HSE06//r2SCAN+rVV10 gives initially bare MgO(100), after adsorbing 5.7 HF per nm² (1.41 nm² cell) (remark: a rebuilt layer, which a real surface needn't reach) a shift of the vacuum level from the unmodified surface (against the potential deep in the slab) of -0.80 eV.